Calculated properties

2H-MoSe2 (P63/mmc) with N on 2.08% of the Se sites (6.7×10²⁰ cm⁻³), bulk layered crystal, periodic array of neutral dopants, at the undoped r2SCAN+rVV10 lattice, no spin-orbit coupling
functional: TASK on r2SCAN+rVV10 geometries
remark: not checked against measurements; its carriers are neither clearly free nor bound; the valence band edge is ill-defined
doping-induced valence-band-edge shift ΔEv for the lowest split component (minority spin): -0.400 eV
spectral weight of the lowest sublevel of the split VB edge for minority spin: 32 %
ΔE_VBM (doped − undoped, 2nd-lowest sublevel, minority spin): 0.270 eV
spectral weight of the second-lowest VBM-derived level (minority spin): 64 %

ZnO (space group P63mc) doped with 2.6×10²¹ cm⁻³ Al (6.25% of the Zn sublattice), periodic charge-neutral doping, pristine r2SCAN lattice constants, SOC not included
functional: TASK on r2SCAN geometries
remark: not checked against measurements
energy shift upon doping of the lowest component of the split valence band maximum: -0.631 eV
SW of the lowest VBM sublevel: 9 %
shift caused by doping in the second lowest of the levels split from the top of the valence band: -0.034 eV
Bloch spectral weight of the second level of the split VBM in order of increasing energy: 74 %

B-doped 3C-SiC (F-43m) with 3.12% of the C sites substituted (1.5×10²¹ cm⁻³), periodic charge-neutral doping, pristine r2SCAN lattice constants, SOC not included
functional: TASK on r2SCAN geometries
remark: not checked against measurements; its carriers are neither clearly free nor bound; the valence band edge is ill-defined
doping-induced valence-band-edge shift ΔEv for the lowest split component (minority spin): -0.455 eV
spectral weight of the lowest sublevel of the split VB edge for minority spin: 29 %
ΔE_VBM (doped − undoped, 2nd-lowest sublevel, minority spin): 0.375 eV
spectral weight of the second-lowest VBM-derived level (minority spin): 70 %

3C-SiC (F-43m) with Ge on 3.7% of the C sites (1.8×10²¹ cm⁻³), periodic array of neutral dopants, at the undoped r2SCAN lattice, no spin-orbit coupling
functional: LAK on r2SCAN geometries
remark: not checked against measurements; the valence band edge is ill-defined
energy shift upon doping of the lowest component of the split valence band maximum: -0.302 eV
SW of the lowest VBM sublevel: 62 %
shift caused by doping in the second lowest of the levels split from the top of the valence band: 0.839 eV
Bloch spectral weight of the second level of the split VBM in order of increasing energy: 34 %

In-doped Si3Ge (P-4m2, 6.25% of Ge sites substituted, 7.5×10²⁰ cm⁻³), neutral dopants arranged periodically in an ordered alloy, fixed undoped r2SCAN cell, without spin-orbit interaction
functional: r2SCAN
remark: not checked against measurements
energy shift upon doping of the lowest component of the split valence band maximum: -0.860 eV
SW of the lowest VBM sublevel: 8 %
shift caused by doping in the second lowest of the levels split from the top of the valence band: 0.155 eV
Bloch spectral weight of the second level of the split VBM in order of increasing energy: 90 %

InGaZnO4 (R3m) with Sc on 25% of the Zn sites (3.1×10²¹ cm⁻³), crystal with Ga and Zn in separate layers, periodic array of neutral dopants, at the undoped r2SCAN lattice, no spin-orbit coupling
functional: LAK on r2SCAN geometries
remark: not checked against measurements; the valence band edge is ill-defined
energy shift upon doping of the lowest component of the split valence band maximum: -0.928 eV
SW of the lowest VBM sublevel: 17 %
shift caused by doping in the second lowest of the levels split from the top of the valence band: -0.456 eV
Bloch spectral weight of the second level of the split VBM in order of increasing energy: 46 %
shift on doping of the third-lowest level into which the valence band edge splits: 5.838 eV
spectral weight of the third-lowest level into which the valence band edge splits: 9 %

ZnO (P63mc) with Ga on 1.39% of the Zn sites (5.9×10²⁰ cm⁻³), periodic array of neutral dopants, at the undoped r2SCAN lattice, no spin-orbit coupling
functional: LAK on r2SCAN geometries
remark: not checked against measurements
energy shift upon doping of the lowest component of the split valence band maximum: -0.268 eV
SW of the lowest VBM sublevel: 11 %
shift caused by doping in the second lowest of the levels split from the top of the valence band: 0.007 eV
Bloch spectral weight of the second level of the split VBM in order of increasing energy: 86 %

GaN (space group P6_3mc) doped with 6.1×10²⁰ cm⁻³ of Zn replacing 1.39% of the Ga atoms, periodic charge-neutral doping, pristine r2SCAN lattice constants, SOC not included
functional: LAK on r2SCAN geometries
remark: not checked against measurements
energy shift upon doping of the lowest component of the split valence band maximum: -0.167 eV
SW of the lowest VBM sublevel: 19 %
shift caused by doping in the second lowest of the levels split from the top of the valence band: 0.105 eV
Bloch spectral weight of the second level of the split VBM in order of increasing energy: 78 %

Ge-doped InP (F-43m, 7.3×10²⁰ cm⁻³, 3.7% of P sites substituted), regular array of uncharged dopant atoms, r2SCAN+rVV10-optimized cell of the undoped host, spin-orbit effects omitted
functional: r2SCAN
remark: not checked against measurements
energy shift upon doping of the lowest component of the split valence band maximum: -0.341 eV
SW of the lowest VBM sublevel: 25 %
shift caused by doping in the second lowest of the levels split from the top of the valence band: 0.238 eV
Bloch spectral weight of the second level of the split VBM in order of increasing energy: 74 %

Si-doped InP (F-43m, 3.1×10²⁰ cm⁻³, 1.56% of P sites substituted), regular array of uncharged dopant atoms, r2SCAN+rVV10-optimized cell of the undoped host, spin-orbit effects omitted
functional: r2SCAN
remark: not checked against measurements
energy shift upon doping of the lowest component of the split valence band maximum: -0.278 eV
SW of the lowest VBM sublevel: 16 %
shift caused by doping in the second lowest of the levels split from the top of the valence band: 0.104 eV
Bloch spectral weight of the second level of the split VBM in order of increasing energy: 83 %

Br-substituted β-Ga2O3 (C2/m, Br on O sites, Br/(Br+O) = 2.78 at.%, 1.6×10²¹ cm⁻³), periodic array of neutral dopants, site beside 3 Ga (1 of them tetrahedral), at the undoped r2SCAN lattice, no spin-orbit coupling
functional: TASK on r2SCAN geometries
remark: not checked against measurements; forms that distort the whole host were lower
energy shift upon doping of the lowest component of the split valence band maximum: -0.267 eV
SW of the lowest VBM sublevel: 17 %
shift caused by doping in the second lowest of the levels split from the top of the valence band: -0.013 eV
Bloch spectral weight of the second level of the split VBM in order of increasing energy: 9 %
shift on doping of the third-lowest level into which the valence band edge splits: 0.124 eV
spectral weight of the third-lowest level into which the valence band edge splits: 65 %

3C-SiC (F-43m) with Al on 3.12% of the C sites (1.5×10²¹ cm⁻³), periodic array of neutral dopants, at the undoped r2SCAN lattice, no spin-orbit coupling
functional: HSE06 on r2SCAN geometries
remark: not checked against measurements; the valence band edge is ill-defined
doping-induced shift of the lowest level of the split valence band edge (majority spin): -0.306 eV
spectral weight w of the lowest-lying sublevel of the majority-spin valence-band edge: 74 %
energy of the second-lowest majority-spin VBM-derived level relative to the undoped VBM: 1.223 eV
majority-spin spectral weight of the second-lowest level of the split valence band edge: 22 %

4H-SiC:Sn (P63mc, 0.781% of C sites, [Sn] = 3.8×10²⁰ cm⁻³), neutral dopants periodically arranged on hexagonal sites (4 Si neighbors, symmetry 3m), undoped lattice constants from r2SCAN, SOC omitted
functional: TASK on r2SCAN geometries
remark: not checked against measurements; another form is close in energy, and other methods may prefer it
energy shift upon doping of the lowest component of the split valence band maximum: -0.058 eV
SW of the lowest VBM sublevel: 86 %
shift caused by doping in the second lowest of the levels split from the top of the valence band: 1.047 eV
Bloch spectral weight of the second level of the split VBM in order of increasing energy: 8 %

N-doped 2H-WSe2 (P63/mmc) with 2.08% of Se sites substituted (6.7×10²⁰ cm⁻³), neutral dopants periodically arranged in the layered bulk, cell fixed to the undoped r2SCAN+rVV10 one, spin-orbit interaction omitted
functional: LAK on r2SCAN+rVV10 geometries
remark: not checked against measurements; its carriers are neither clearly free nor bound; the valence band edge is ill-defined
doping-induced valence-band-edge shift ΔEv for the lowest split component (minority spin): -0.491 eV
spectral weight of the lowest sublevel of the split VB edge for minority spin: 25 %
ΔE_VBM (doped − undoped, 2nd-lowest sublevel, minority spin): 0.278 eV
spectral weight of the second-lowest VBM-derived level (minority spin): 70 %

3C-SiC (space group F-43m) with 1.56% of the C atoms replaced by Al (7.6×10²⁰ cm⁻³), periodic charge-neutral doping, pristine r2SCAN lattice constants, SOC not included
functional: TASK on r2SCAN geometries
remark: not checked against measurements
doping-induced shift of the lowest level of the split valence band edge (majority spin): -0.123 eV
spectral weight w of the lowest-lying sublevel of the majority-spin valence-band edge: 85 %
energy of the second-lowest majority-spin VBM-derived level relative to the undoped VBM: 1.254 eV
majority-spin spectral weight of the second-lowest level of the split valence band edge: 12 %

ZnO (P63mc) with Nb on 6.25% of the Zn sites (2.6×10²¹ cm⁻³), periodic array of neutral dopants, at the undoped r2SCAN lattice, no spin-orbit coupling
functional: r2SCAN
remark: not checked against measurements
doping-induced shift of the lowest level of the split valence band edge (majority spin): -0.557 eV
spectral weight w of the lowest-lying sublevel of the majority-spin valence-band edge: 7 %
energy of the second-lowest majority-spin VBM-derived level relative to the undoped VBM: -0.016 eV
majority-spin spectral weight of the second-lowest level of the split valence band edge: 72 %

3C-SiC (F-43m) with Te on 3.7% of the C sites (1.8×10²¹ cm⁻³), periodic array of neutral dopants, at the undoped r2SCAN lattice, no spin-orbit coupling
functional: HSE06 on r2SCAN geometries
remark: not checked against measurements
energy shift upon doping of the lowest component of the split valence band maximum: -0.472 eV
SW of the lowest VBM sublevel: 29 %
shift caused by doping in the second lowest of the levels split from the top of the valence band: 0.223 eV
Bloch spectral weight of the second level of the split VBM in order of increasing energy: 67 %

c-Si (Fd-3m) at a substitutional Tl doping level of 7.7×10²⁰ cm⁻³ (atomic fraction 1.56%), periodic charge-neutral doping, pristine r2SCAN lattice constants, SOC not included
functional: TASK on r2SCAN geometries
remark: not checked against measurements
energy shift upon doping of the lowest component of the split valence band maximum: -0.698 eV
SW of the lowest VBM sublevel: 18 %
shift caused by doping in the second lowest of the levels split from the top of the valence band: 0.252 eV
Bloch spectral weight of the second level of the split VBM in order of increasing energy: 80 %

2H-MoTe2 (P63/mmc) with P on 6.25% of the Te sites (1.6×10²¹ cm⁻³), bulk layered crystal, periodic array of neutral dopants, at the undoped r2SCAN+rVV10 lattice, no spin-orbit coupling
functional: LAK on r2SCAN+rVV10 geometries
remark: not checked against measurements; its carriers are neither clearly free nor bound; the valence band edge is ill-defined
energy shift upon doping of the lowest component of the split valence band maximum: -0.344 eV
SW of the lowest VBM sublevel: 46 %
shift caused by doping in the second lowest of the levels split from the top of the valence band: 0.611 eV
Bloch spectral weight of the second level of the split VBM in order of increasing energy: 49 %

GaN (space group P63mc) doped with 1.2×10²¹ cm⁻³ Zn (2.78% of the Ga sublattice), periodic charge-neutral doping, pristine r2SCAN lattice constants, SOC not included
functional: r2SCAN
remark: not checked against measurements
energy shift upon doping of the lowest component of the split valence band maximum: -0.307 eV
SW of the lowest VBM sublevel: 17 %
shift caused by doping in the second lowest of the levels split from the top of the valence band: 0.148 eV
Bloch spectral weight of the second level of the split VBM in order of increasing energy: 81 %

heavily silicon-doped In2O3 (Ia-3) with 6.25% indium-site substitution (1.9×10²¹ cm⁻³), neutral dopants periodically arranged on sites of symmetry -3 with 6-fold oxygen coordination, undoped lattice constants from r2SCAN, SOC omitted
functional: LAK on r2SCAN geometries
remark: not checked against measurements; another form is close in energy, and other methods may prefer it
energy shift upon doping of the lowest component of the split valence band maximum: -0.272 eV
SW of the lowest VBM sublevel: 12 %
shift caused by doping in the second lowest of the levels split from the top of the valence band: -0.082 eV
Bloch spectral weight of the second level of the split VBM in order of increasing energy: 14 %
shift on doping of the third-lowest level into which the valence band edge splits: 0.068 eV
spectral weight of the third-lowest level into which the valence band edge splits: 33 %

heavily doped InGaZnO4 (R3m) in which 3.1×10²¹ titanium atoms per cm³ replace 25% of the zinc atoms, crystal with separate Ga and Zn layers, neutral dopants in a periodic supercell, undoped r2SCAN lattice parameters, without SOC
functional: LAK on r2SCAN geometries
remark: not checked against measurements; dopant states pin the Fermi level, so the carrier count is an estimate; the valence band edge is ill-defined
doping-induced shift of the lowest level of the split valence band edge (majority spin): -1.982 eV
spectral weight w of the lowest-lying sublevel of the majority-spin valence-band edge: 7 %
energy of the second-lowest majority-spin VBM-derived level relative to the undoped VBM: -1.033 eV
majority-spin spectral weight of the second-lowest level of the split valence band edge: 9 %
shift on doping of the third-lowest level into which the valence band edge splits (majority spin): -0.909 eV
spectral weight of the third-lowest level into which the valence band edge splits (majority spin): 12 %

In-doped 3C-SiC (F-43m) with 6.25% of the C sites substituted (3.0×10²¹ cm⁻³), periodic charge-neutral doping, pristine r2SCAN lattice constants, SOC not included
functional: r2SCAN
remark: not checked against measurements; the valence band edge is ill-defined
energy shift upon doping of the lowest component of the split valence band maximum: -0.560 eV
SW of the lowest VBM sublevel: 67 %
shift caused by doping in the second lowest of the levels split from the top of the valence band: 1.904 eV
Bloch spectral weight of the second level of the split VBM in order of increasing energy: 24 %

4H-SiC (P63mc) with Ga on 1.56% of the Si sites (7.6×10²⁰ cm⁻³), periodic array of neutral dopants, site beside 4 C (hexagonal), at the undoped r2SCAN lattice, site symmetry 3m, no spin-orbit coupling
functional: r2SCAN
remark: not checked against measurements; another form is close in energy, and other methods may prefer it
energy shift upon doping of the lowest component of the split valence band maximum: -0.311 eV
SW of the lowest VBM sublevel: 14 %
shift caused by doping in the second lowest of the levels split from the top of the valence band: 0.097 eV
Bloch spectral weight of the second level of the split VBM in order of increasing energy: 85 %